[HSE06 hybrid DFT] MnO₈Rh₂W [Cmmm], -1.2% biaxial strain in the (100) plane: computed bandgap = 0.0 eV
[DFT (PBEsol)] CoAl [P213]: ΔHf = -0.4 eV/atom [lab value: CoAl (Pm-3m): formation enthalpy -26.4 kcal/mol (298 K)]
[BEEF-vdW] Al₂Mg₂S₆Zn [C2/m]: atomic volume = 18 Å3/atom
[N12] D022 Ni₃V: density of states within about 0.2 eV of the Fermi energy = 0.692 states/eV per atom, average vF = 2.712 10⁵ m/s
[DFT (PBEsol)] AlCrPt₂ [P4/mmm], on the lattice of CrPt2Ga: bulk elastic modulus = 192 GPa
[r2SCAN meta-GGA] Al₂In₃PSb₄ [Cm]: CBM effective mass = 0.07 m_e
[BEEF-vdW] Lu2Co3NiSi4 [Ibam], Ibam order with 50% unlike pairs: density of states within about 0.4 eV of the Fermi energy = 0.648 states/eV per atom
[r2SCAN meta-GGA] hexagonal WO3 [P6/mmm], +2.25% shear strain between [1-100] and [0001]: strain-induced change in total energy = 1.508 meV atom⁻¹, shearing stress (τ) = 1.431 GPa